Computed values

Within r²SCAN+rVV10, the reaction Ge-Ge + H2O → Ge-OH + H-Ge of one molecule with one Ge-Ge bond in GeSe in the amorphous state (one typical site, d(Ge–Ge) = 2.47 Å, attacked Ge bound to 2 Se + 2 Ge, leaving Ge to 2 Se + 2 Ge, ∠(attacked–leaving–neighbor) = 91°, 102°, 151°) (remark: a learned potential made the glass) is found to have a zero-point correction to the energy of the molecule beside the bond before it reacts (relative to the free gas and the empty glass) of 0.07 eV, a zero-point correction to the transition-state energy (relative to the free gas and the empty glass) of -0.06 eV and a zero-point correction to the reaction energy (from the free gas and the empty glass) of -0.01 eV. The reaction Si-N + H2 → Si-H + H-N of one molecule with one Si-N bond in a-SiCN:H (21 at.% H, Si$_{46}$N$_{32}$C$_{26}$H$_{28}$) (at one 1.84 Å bond picked for a low product, with the attacked Si bonded to 1 N and 3 C, and the leaving N to 3 Si at angles of 84° and 132° to the bond) was studied in r²SCAN+rVV10 (remark: the glass is a bond-switching model; this glass's gap and easiest reactions may be those of defects), where its zero-point correction to the energy of the molecule beside the bond before it reacts (relative to the free gas and the empty glass) equals 0.04 eV, its zero-point correction to the transition-state energy (relative to the free gas and the empty glass) equals 0.10 eV and its zero-point correction to the reaction energy (from the free gas and the empty glass) equals 0.28 eV. Within r²SCAN+rVV10, the reaction Ge-S + HCl → Ge-Cl + H-S of one molecule with one Ge-S bond in amorphous GeS2 (at one 2.27 Å bond picked as typical, with the attacked Ge bonded to 4 S, and the leaving S to 2 Ge at an angle of 82° to the bond) (remark: a learned potential made the glass) is found to have a zero-point correction to the energy of the molecule beside the bond before it reacts (relative to the free gas and the empty glass) of 0.04 eV and a zero-point correction to the reaction energy (from the free gas and the empty glass) of 0.07 eV. Within r²SCAN+rVV10, the reaction Zr-O + HBr → Zr-Br + H-O of one molecule with one Zr-O bond in ZrO$_{2}$ in the amorphous state (for one representative 2.18 Å Zr–O bond, attacked Zr coordinated by 7 O, leaving O by 3 Zr, at 102° and 103° to the breaking bond) (remark: a learned potential made the glass; other bonds change too) is found to have a zero-point correction to the energy of the molecule beside the bond before it reacts (relative to the free gas and the empty glass) of 0.10 eV. Within r²SCAN+rVV10, the reaction As-As + HF → As-F + H-As of one molecule with one As-As bond in As$_{2}$Se$_{3}$ in the amorphous state (at one 2.57 Å bond picked for a low product, with the attacked As bonded to 2 Se and 1 As, and the leaving As to 2 Se and 1 As at angles of 97° and 98° to the bond) (remark: a learned potential made the glass) is found to have a zero-point correction to the energy of the molecule beside the bond before it reacts (relative to the free gas and the empty glass) of 0.04 eV and a zero-point correction to the reaction energy (from the free gas and the empty glass) of 0.00 eV.